At the DFT-LDA level, YMnSiN [P4/nmm] shows an average DOS within approximately ±0.2 eV of the Fermi level of 0.457 states/eV per atom, a spin polarisation near the Fermi level of 38.91 % and a maximum site-projected spin moment of 1.591 Bohr magnetons.